Computed values

ωB97M-V/SMD//B3LYP-D4 with no outer waters gives aqueous [LaBr(H2O)7]²⁺ (square antiprismatic, singlet) an intrinsic atomic orbital partial charge on lanthanum of 1.67 e, a partial charge of the coordinated bromine atom in the intrinsic atomic orbital basis of -0.66 e, a mean IAO fragment charge per aquo ligand of 0.14 e and an IAO charge on the most positive H of 0.430 e.